Computed values

O6 Os1 Sc1 Sr2 (space group P2$_1$/c)
functional: r²SCAN
atomic volume: 12.8 Å³/atom

Ca1 Pb2 S4 Sn1 (space group P2/m)
functional: r²SCAN+rVV10
average electron effective mass: 0.16 m_0